At the DFT (PBEsol) level, the (001) surface of TiVGe [P4/nmm] (7.0 Å film) shows a density of states within about 0.2 eV of the Fermi level of 1.233 states/eV per atom, a spin polarisation near the Fermi level of 39.35 % and a largest spin moment on one atom of 0.659 μB.
According to DFT (PBEsol), PbGe2Se2Te [Cm] has a mean electron mass of 0.28 m_e.
According to r2SCAN meta-GGA, a (100)-oriented Ag$_5$Al$_6$ surface [C2/m] (9.3 Å thick layer) has a density of states within about 0.2 eV of the Fermi level of 0.259 states/eV per atom.
At the r2SCAN0 level, S substituting for As (next to 4 Al) in GaAl2AsSb2 [P3m1] (1 in 8) shows a calculated widest gap near the Fermi level of 0.494 eV and a calculated gap between filled and empty levels of 0.000 eV.
At the r2SCAN meta-GGA level, H$_\text{i}$ (q = 0) in CaO$_6$Pb$_2$Pt [Cmmm] (vs. pure elements, 30 atoms/cell) shows a defect formation energy of -0.43 eV.
At the HSE06+D3(BJ) level, a freestanding sheet of Ac$_2$Br$_2$Si [P-3m1] (3-layer stack) shows a calculated smallest direct gap of 0.902 eV.
According to HSE06 hybrid DFT, Rh$_\text{Mo}$ (6-fold site) in B$_2$Mo$_3$ [P4/mbm] (1 out of 18) has a density of states within about 0.4 eV of the Fermi level of 0.379 states/eV per atom.
At the HSE06 hybrid DFT level, a (100)-oriented KP$_2$Rh$_2$ surface [I4/mmm] (7.8 Å thick layer) shows a work function of 4.36 eV.
According to DFT (PBEsol), a (101)-oriented AlPd$_2$Pt surface [I4/mcm] (11.1 Å thick layer) has a work function of 5.05 eV.
According to HSE06 hybrid DFT, v$_\text{Zn}$ (q = 0) in CaGeZn [P31m] (vs. pure elements, 27 atoms/cell) (remark: doubtful: it includes the strain energy of another functional's geometry) has a defect formation energy of 1.43 eV.
According to r2SCAN meta-GGA, P$_\text{i}$ (q = 0) in Ba$_3$Bi$_2$Na$_3$P [P31m] (27 atoms/cell) has a largest shift of a host atom of 0.433 Å.
According to mBEEF, Ir$_{16}$Mg$_{11}$Nb$_4$Pb [I4/mmm] has a density of states within about 0.4 eV of the Fermi level of 0.192 states/eV per atom.
According to HSE12, a (100)-oriented Al$_3$As$_2$P surface [I-4m2] (7.9 Å thick layer) has a calculated band gap of 2.07 eV.
According to HISS, a (100)-oriented GaHfV surface [P4/nmm] (7.4 Å thick layer) has a work function of 3.76 eV.
At the DFT (PBEsol) level, Cr$_3$ScW$_2$ [Cm] shows a volume of 14.0 Å³/atom.
According to HISS, Mo$_\text{Ta}$ in L12 Co$_3$Ta (1 out of 8) has a density of states within about 0.4 eV of the Fermi level of 0.375 states/eV per atom.
At the DFT (PBEsol) level, Al$_3$Mn$_4$Ta [P4/mmm] shows a density of states within about 0.4 eV of the Fermi level of 0.858 states/eV per atom, a spin polarisation near the Fermi level of -64.85 % and a largest spin moment on one atom of 1.969 μB.
At the HSE06 hybrid DFT level, a (110)-oriented InN$_4$Sc$_2$Y surface [Imma] (6.9 Å thick layer) shows a calculated smallest direct gap of 2.249 eV.
At the SevenNet-l3i5 (machine-learned potential) level, Al$_7$Co$_5$Pt$_2$ [P2/m] shows an elastic Debye temperature of 371.5 K.
At the PET-OMat-S (machine-learned potential) level, Gd$_2$Mg$_3$Ni$_2$ [Cmmm] shows a shear modulus (Hill average) of 22.71 GPa, a Young's modulus (Hill average) of 59.13 GPa, a Poisson's ratio (Hill average) of 0.302, a longitudinal speed of sound in a polycrystal of 3.841 km/s, a transverse speed of sound in a polycrystal of 2.046 km/s and an elastic Debye temperature of 242.6 K.
At the DFT (PBEsol) level, GdInO3 [P63cm] shows an energy of formation of -2.60 eV/atom.
At the r2SCAN meta-GGA level, FeIrMn$_2$ [Fm-3m] shows a volume of 13.1 Å³/atom.
According to DFT-LDA, a (001)-oriented IrRh surface [Pmmn] (10.8 Å thick layer) has a surface energy of 3.22 J/m2.
According to r2SCAN meta-GGA, LaPd$_4$Sn$_6$ [I-42m] has a density of states within about 0.4 eV of the Fermi level of 0.473 states/eV per atom.
According to HSE06 hybrid DFT, a freestanding sheet of InSiTe$_3$ has a hole mass (harmonic mean over directions) of 0.333 m_e.
According to PBE0, CuF$_6$NaTi [P312] has an onset of strong absorption (10 per μm) of 3.469 eV, a reflectance at 589 nm of 9.440 %, a refractive index at 589 nm of 1.887, an extinction coefficient at 589 nm of 0.000, a refractive index at 193 nm of 0.997 and an extinction coefficient at 193 nm of 0.229.
At the DFT-LDA level, the (110) surface of K3BP2 [C2/c] (12.3 Å film) (remark: doubtful: it includes the strain energy of another functional's geometry) shows a surface energy of 0.30 J/m2.
At the HSE06+D3 level, a freestanding sheet of S$_5$TeZr$_3$ [P31m] (1 layer thick) shows a mean distance to the nearest neighbour of 2.596 Å, a height between the outermost atoms of 3.309 Å and a lattice constant a of 6.438 Å.
According to optB88-vdW, Ga$_\text{Ge}$ (site 5 of 8) in Ge$_8$Si$_3$Sn$_3$ [Cm] (1 out of 16) has a density of states within about 0.4 eV of the Fermi level of 0.135 states/eV per atom.
According to HSE06 hybrid DFT, v$_\text{Re}$ (q = 0) in ReSSe [I-4m2] (vs. pure elements, 24 atoms/cell) (remark: doubtful: it includes the strain energy of another functional's geometry) has a defect formation energy of 3.95 eV.
According to PET-OMat-S (machine-learned potential), AgAl$_2$MgSr [Imm2] has a shear modulus (Hill average) of 19.35 GPa, a Young's modulus (Hill average) of 50.89 GPa, a Poisson's ratio (Hill average) of 0.315, a longitudinal speed of sound in a polycrystal of 4.324 km/s, a transverse speed of sound in a polycrystal of 2.247 km/s and an elastic Debye temperature of 260.6 K.
According to MS0, neutral vanadium on the Cr site in AlCr$_4$V [F-43m] (vs. pure elements, 24 atoms/cell) has a defect formation energy of -0.13 eV.